Calculated properties

## CaFe3O(PO4)3 in P21/m
r2SCAN+U results
modulus of rigidity: 49 GPa
Young modulus: 126 GPa

## (10-1)-oriented triclinic LiCaLaWO6 surface in P-1, triclinic
r2SCAN meta-GGA results
E_surf: 0.90 J/m2

## (01-12)-oriented trigonal Ni2Ga2Ge surface in P-3m1, trigonal, ISPIN = 1
r2SCAN meta-GGA results
E_vac − EF: 4.77 eV

## Sr3Sn2Se5 in P1
r2SCAN+rVV10 results
volume per atom: 29.7 Å³/atom